Computed values

r2SCAN+rVV10 run on C10H8N4O14SYb2 (C2/c) finished: electron DOS effective mass = 21 m0, conduction-band effective DOS at room temperature = 2.5e+21 cm^-3, gap to the next-higher conduction band in the same spin channel = 0.00 eV, exchange splitting between the conduction band minima of the two spin channels = 2.93 eV, effective hole mass = 4.9 m0, in-plane hole effective mass m*h,∥ = 3.4 m0
r2SCAN+rVV10 run on hydrogen selenide (H2Se) (Pbcm) finished: electron DOS effective mass = 0.49 m0, conduction-band effective DOS at room temperature = 8.7e+18 cm^-3, gap to the next-higher conduction band = 0.19 eV, effective hole mass = 1.9 m0, m*_DOS,h = 4.8 m0, effective valence band density of states (300 K) = 2.7e+20 cm^-3
r2SCAN+U run on Co3O2F4 (P21/c) finished: electron DOS effective mass = 17 m0, conduction-band effective DOS at room temperature = 1.7e+21 cm^-3, gap to the next-higher conduction band in the same spin channel = 0.03 eV, effective hole mass = 11 m0, m*_DOS,h = 15 m0, effective valence band density of states (300 K) = 1.4e+21 cm^-3
r2SCAN+U run on LiFe(SO4)(OH) (P21/c) finished: electron DOS effective mass = 24 m0, conduction-band effective DOS at room temperature = 3e+21 cm^-3, gap to the next-higher conduction band in the same spin channel = 0.01 eV, m*_DOS,h = 19 m0, effective valence band density of states (300 K) = 2.1e+21 cm^-3, valence-band separation Ev1 − Ev2 within the VBM spin channel = 0.09 eV
r2SCAN+rVV10 run on CsRbBrCl (F-43m) finished: electron DOS effective mass = 0.34 m0, conduction-band effective DOS at room temperature = 5e+18 cm^-3, gap to the next-higher conduction band = 0.42 eV, effective hole mass = 2.4 m0, m*_DOS,h = 8.5 m0, effective valence band density of states (300 K) = 6.2e+20 cm^-3
r²SCAN run on CuPSe3 (P42/mnm) finished: electron DOS effective mass = 3.0 m0, conduction-band effective DOS at room temperature = 1.3e+20 cm^-3, gap to the next-higher conduction band = 0.00 eV, effective hole mass = 1.6 m0, m*_DOS,h = 3.8 m0, effective valence band density of states (300 K) = 1.8e+20 cm^-3
r2SCAN+rVV10 run on Sm2Te2S (Cmcm) finished: electron DOS effective mass = 0.47 m0, conduction-band effective DOS at room temperature = 8e+18 cm^-3, gap to the next-higher conduction band = 0.64 eV, effective hole mass = 0.43 m0, m*_DOS,h = 0.42 m0, effective valence band density of states (300 K) = 6.9e+18 cm^-3
r²SCAN run on NaAmIrH6 (F-43m) finished: electron DOS effective mass = 0.68 m0, conduction-band effective DOS at room temperature = 1.4e+19 cm^-3, gap to the next-higher conduction band in the same spin channel = 2.19 eV, exchange splitting between the conduction band minima of the two spin channels = 0.20 eV, effective hole mass = 32 m0, m*_DOS,h = 28 m0
r2SCAN+U run on Sr3CrSn2O9 (C2/m) finished: electron DOS effective mass = 6.2 m0, conduction-band effective DOS at room temperature = 3.9e+20 cm^-3, gap to the next-higher conduction band in the same spin channel = 1.49 eV, effective hole mass = 6.9 m0, m*_DOS,h = 5.4 m0, effective valence band density of states (300 K) = 3.1e+20 cm^-3
r2SCAN+rVV10 run on SrLaAgSe3 (Pnma) finished: electron DOS effective mass = 1.0 m0, conduction-band effective DOS at room temperature = 2.5e+19 cm^-3, gap to the next-higher conduction band = 0.11 eV, effective hole mass = 1.4 m0, m*_DOS,h = 1.8 m0, effective valence band density of states (300 K) = 6e+19 cm^-3
r2SCAN+rVV10 run on Ba2GeS4 (Pnma) finished: electron DOS effective mass = 0.93 m0, conduction-band effective DOS at room temperature = 2.2e+19 cm^-3, gap to the next-higher conduction band = 0.09 eV, effective hole mass = 0.88 m0, m*_DOS,h = 1.7 m0, effective valence band density of states (300 K) = 5.7e+19 cm^-3
r2SCAN+rVV10 run on Sb2Te2O7 (C2/m) finished: electron DOS effective mass = 2.3 m0, conduction-band effective DOS at room temperature = 9e+19 cm^-3, gap to the next-higher conduction band = 0.01 eV, effective hole mass = 1.5 m0, m*_DOS,h = 3.5 m0, effective valence band density of states (300 K) = 1.7e+20 cm^-3
r²SCAN run on NaSrVO4 (P21/c) finished: electron DOS effective mass = 19 m0, conduction-band effective DOS at room temperature = 2e+21 cm^-3, gap to the next-higher conduction band = 0.00 eV, effective hole mass = 4.3 m0, m*_DOS,h = 4.4 m0, effective valence band density of states (300 K) = 2.3e+20 cm^-3
r2SCAN+rVV10 run on Ba3CdU2S9 (P-3m1) finished: electron DOS effective mass = 3.0 m0, conduction-band effective DOS at room temperature = 1.3e+20 cm^-3, gap to the next-higher conduction band in the same spin channel = 0.21 eV, m*_DOS,h = 29 m0, effective valence band density of states (300 K) = 3.9e+21 cm^-3, valence-band separation Ev1 − Ev2 within the VBM spin channel = 0.17 eV
r2SCAN+rVV10 run on C10H14O2 (P21) finished: electron DOS effective mass = 18 m0, conduction-band effective DOS at room temperature = 1.9e+21 cm^-3, gap to the next-higher conduction band = 0.00 eV, effective hole mass = 27 m0, m*_DOS,h = 14 m0, effective valence band density of states (300 K) = 1.3e+21 cm^-3
r2SCAN+rVV10 run on Rb2NdYSe4 (P2/m) finished: electron DOS effective mass = 1.2 m0, conduction-band effective DOS at room temperature = 3.2e+19 cm^-3, gap to the next-higher conduction band = 0.02 eV, effective hole mass = 0.74 m0, m*_DOS,h = 1.4 m0, effective valence band density of states (300 K) = 4.3e+19 cm^-3